Computed values

low-cristobalite AlPO4(110) surface, 10.2 Å thin film / LDA / VBM depth below vacuum 8.34 eV
SrCu2Se2(11-20) surface (P-3m1), 4.1 Å thin film / N12 / VBM depth below vacuum 3.62 eV
SrMgZn2F8(010) surface (Cmmm), 10.6 Å thin film / HSEsol / VBM depth below vacuum 9.09 eV
NaLi4NBr2 (R-3m), (11-20) surface, 7.6 Å film / MGGAC / VBM depth below vacuum 3.68 eV
TlCdSbBr6(11-20) surface (P312), 10.7 Å thin film / HLE16 / VBM depth below vacuum 8.35 eV
MgLa2HfO6, (11-20) surface slab, about 11 Å thick, with selenium in place of the outermost oxygen / SG4 / VBM depth below vacuum 6.68 eV
CsHO(100) surface (Pnma), 4.4 Å thin film / HISS+SOC / VBM depth below vacuum 5.13 eV
MgZn3S3Se(11-20) surface (P3m1), 7.8 Å thin film / r2SCAN / VBM depth below vacuum 6.30 eV